Computed values

Q: What does r2SCAN's bands and phonons, by Fröhlich's formula give for orthorhombic lithium gallium sulfide?
A: The Fröhlich coupling constant α of the more strongly coupled carrier (r2SCAN phonons) is 1.5.

Q: What does r2SCAN's bands and phonons, by Fröhlich's formula give for defect chalcopyrite CdGa2Te4 in I-4?
A: The Fröhlich coupling constant α of the more strongly coupled carrier (r2SCAN phonons) is 0.50.

Task: estimate the r2SCAN's bands and phonons, by Fröhlich's formula result for CaNbO2N (calcium niobium oxynitride) in Pmc21.
Answer: Fröhlich coupling constant α of the more strongly coupled carrier (r2SCAN phonons) 2.9